Simulation summary

Formula & Space group & System & Functional & Average electron effective mass [mₑ] \\
\hline
PbSbS2Br & C2/m & uniaxially strained by +2% along [100], zero transverse strain & r²SCAN+rVV10 & 0.36 \\
nitratine (NaNO3) & R-3c & - & DFT (LDA) & 2.30 \\
CdBiS2Cl & Pnma & -3% biaxial strain in the (100) plane, other dimensions held & DFT-PBEsol & 0.46 \\
Al3InP4 & P-43m & - & PBE+D3 & 0.48 \\